Simulation summary

monoclinic AuInSn₃ (space group Cc), -1.5% uniaxial strain along [001]
functional: LAK
density of electronic states g(E) within roughly 0.2 eV on either side of the Fermi level: 0.377 states/eV per atom

cubic NbN (niobium mononitride) (space group Fm-3m)
functional: SCAN
density of electronic states g(E) within roughly 0.2 eV on either side of the Fermi level: 0.471 states/eV per atom
avg. Fermi velocity vF: 8.539 10⁵ m/s

TiMoSi2 (space group P21/m), -3.6% uniaxial strain along [001]
functional: WC
density of electronic states g(E) within roughly 0.2 eV on either side of the Fermi level: 0.433 states/eV per atom

Sr2HfTaO6 (space group C2/m)
functional: LDA
density of electronic states g(E) within roughly 0.2 eV on either side of the Fermi level: 0.212 states/eV per atom